[r2SCAN] (0 0 1)-oriented RuNiHf2Sb2 surface (I-42d), top layer NiRu, then Hf2Sb2: work function Φ = 3.61 eV